ordered Ga1.5Al0.5O3 (P21/m) / r²SCAN / ΔH_f -2.38 eV atom⁻¹
CaPt10Sc8 (I4/m) / r²SCAN / ΔH_f -1.22 eV atom⁻¹
ReW (C2/m) / r²SCAN / ΔH_f 0.09 eV atom⁻¹
BrC2Sc2W (P-6m2) / r²SCAN / ΔH_f -0.74 eV atom⁻¹
O4TeTi (Pnma) / r2SCAN+D4 / ΔH_f -2.21 eV atom⁻¹
Se4TaTi (P2/m) / rev-vdW-DF2 / ΔH_f -0.98 eV atom⁻¹
Ca3Ni13Sr (R3m) / r²SCAN / ΔH_f -0.02 eV atom⁻¹
CoNi6Pb (P4/nmm) / r²SCAN / ΔH_f 0.06 eV atom⁻¹